(10-13) grain boundary in ruthenium doped substitutionally with carbon at the site of large local atomic volume / HSE06 (VASP, on a learned potential's structure, mesh ang: 24) / average segregation energy per defect 1.28 eV / grain boundary energy (GBE) 1.88 J/m2
Σ11(332) grain boundary in Rh, second form, with C in hole 1 and S for its roomy atom and C for its tight atom / r²SCAN / average segregation energy per defect -0.45 eV / grain boundary energy (GBE) 0.8 J/m2 / excess volume per unit area 0.819 Å
Σ19(116) grain boundary in molybdenum with interstitial carbon at site 3 and with sulfur and oxygen replacing the host atoms at the spacious and compressed sites respectively / r²SCAN / average segregation energy per defect -1.55 eV / grain boundary energy (GBE) -0.29 J/m2 / excess volume per unit area 1.23 Å / RA product 1.298 fΩ m²
a (10-12) grain boundary in Ru with C in hole 3 and S for its tight atom / r²SCAN (our DFT code, on a learned potential's structure, mesh ang: 32) / average segregation energy per defect -0.92 eV
a Σ9(114) grain boundary in W, second form, with Cl in hole 2 and Cl for its roomy atom / r²SCAN (our DFT code, on a learned potential's structure, mesh ang: 24) / average segregation energy per defect -2.69 eV
Σ11(113) iridium grain boundary containing an interstitial hydrogen impurity at site 1 / r²SCAN (VASP, on a learned potential's structure, cutoff ev: 450, grain ang: 16, mesh ang: 48, relaxed ang: 10) / average segregation energy per defect -0.39 eV / grain boundary energy (GBE) 0.1 J/m2
Σ11(113) GB in Cu with interstitial C at site 1 and substitutional C and S at the expanded and compressed sites, respectively (3× supercell) / r²SCAN (VASP, on a learned potential's structure, coarse mesh) / average segregation energy per defect -0.68 eV
a (10-11) grain boundary in Ru with S in hole 2 / LDA (VASP, on a learned potential's structure, grain ang: 14, mesh ang: 32, relaxed ang: 10) / average segregation energy per defect -0.18 eV / grain boundary energy (GBE) 0.45 J/m2
Σ3(111) twin boundary in Ir with O occupying interstitial position 2 / LDA (VASP, on a learned potential's structure) / average segregation energy per defect -1.73 eV
(20-21) ruthenium grain boundary containing a substitutional oxygen impurity at its compact site / r²SCAN / average segregation energy per defect -0.94 eV / grain boundary energy (GBE) 0.38 J/m2 / excess volume per unit area 0.539 Å
C-doped Mo Σ13(510) GB (C_i at site 1 + C_Mo at the tight site) / r²SCAN / average segregation energy per defect -1.53 eV / grain boundary energy (GBE) 0.0100 J/m2 / excess volume per unit area 0.771 Å / RA product 0.977 fΩ m²
P-doped Ir Σ5(210) GB (interstitial site 1) / r²SCAN / average segregation energy per defect -2.42 eV / grain boundary energy (GBE) -0.72 J/m2 / excess volume per unit area 0.844 Å / RA product 0.632 fΩ m²
Cu Σ13(510) GB with interstitial C (site 1), substitutional O (expanded site) and one Cu vacancy (compressed site) / r²SCAN (VASP, on a learned potential's structure, cutoff ev: 450, mesh ang: 32) / average segregation energy per defect -0.81 eV
Σ5(310) boundary in molybdenum with S occupying interstice 1 and O occupying interstice 2 / LDA (VASP, on a learned potential's structure) / average segregation energy per defect -2.14 eV
a Σ5(310) grain boundary in Ir with S for its roomy atom / r²SCAN (VASP, on a learned potential's structure, mesh ang: 24) / average segregation energy per defect -2.19 eV
P-doped W Σ5(310) GB (interstitial site 3) / r²SCAN / average segregation energy per defect -3.12 eV / grain boundary energy (GBE) -0.75 J/m2 / excess volume per unit area 0.733 Å